Simulation summary

| Compound | Symmetry | System | Functional | Remark | Dipolar ⁶³Cu hyperfine coupling A_dip (A∥ = A_iso + 2A_dip) [MHz] |
|---|---|---|---|---|---|
| β-gallium(III) oxide | - | point defect Cu_{Ga}, charge 0, spin 1, on the Ga site with 6 O at a mean 2.00 Å, about Cs symmetry, nucleus: Cu with 6 O at 1.94 to 2.05 Å, part of the defect and with the most spin | HSE | transition-metal guests' couplings missed their lab check; the orbital term is left out, and may be large | -14.7 |
| HfZrO4 (HZO) | Pc, monoclinic | point defect Cu_{Hf}, polar orthorhombic phase, Hf and Zr in alternate (001) planes, charge 0, spin 3/2, about C1 symmetry, nucleus: Cu with 6 O at 1.96 to 2.17 Å, part of the defect and with the most spin | HSE | transition-metal guests' couplings missed their lab check; a lower, rearranged state exists; the orbital term is left out, and may be large | 15.2 |
| bixbyite indium(III) oxide | Ia-3, cubic | point defect Cu_{In}, charge 0, spin 1, on the In site with 6 O at a mean 2.18 Å, about S6 symmetry, nucleus: Cu with 6 O at 2.05 to 2.06 Å, part of the defect and with the most spin | PBEsol on HSE06 geometries | transition-metal guests' couplings missed their lab check; the orbital term is left out, and may be large | -17.6 |
| C | Fd-3m | Cu on C's site, charge -2, spin 1/2, about Cs symmetry, nucleus: Cu with 6 C at 1.78 to 2.49 Å, part of the defect and with the most spin | DD-PBE0 on HSE06 geometries | transition-metal guests' couplings missed their lab check; the orbital term is left out, and may be large | 194 |
| low quartz (silica) | - | Cu_{i}-C_{Si}, charge +2, spin 1/2, about C1 symmetry, nucleus: Cu with 3 O at 1.80 to 2.14 Å and 1 Si at 2.61 Å, part of the defect and with the most spin | HSE | transition-metal guests' couplings missed their lab check; the orbital term is left out, and may be large | 269 |
| anatase TiO2 | I41/amd | Cu on Ti's site, charge -2, spin 1/2, about C2v symmetry, nucleus: Cu with 6 O at 1.95 to 2.32 Å, part of the defect and with the most spin | DD-PBE0 on HSE06 geometries | transition-metal guests' couplings missed their lab check; the orbital term is left out, and may be large | -275 |
| wurtzite gallium nitride | P6_3mc, hexagonal | point defect Cu_{Ga}, charge 0, spin 1, about Cs symmetry, nucleus: Cu with 4 N at 1.96 to 1.99 Å, part of the defect and with the most spin | PBEsol on HSE06 geometries | transition-metal guests' couplings missed their lab check; the orbital term is left out, and may be large | 41.4 |
| alpha-Al2O3 | R-3c | Cu on Al's site, charge 0, spin 1, about C3 symmetry, nucleus: Cu with 6 O at 1.93 to 2.00 Å, part of the defect and with the most spin | r2SCAN on HSE06 geometries | transition-metal guests' couplings missed their lab check; the orbital term is left out, and may be large | -3.95 |
| wurtzite zinc oxide | P6_3mc, hexagonal | V_{Zn}-Cu_{Zn}, charge -2, spin 1/2, about Cs symmetry, nucleus: Cu with 4 O at 1.82 to 2.08 Å, part of the defect and with the most spin | PBEsol on HSE06 geometries | transition-metal guests' couplings missed their lab check; the orbital term is left out, and may be large | 198 |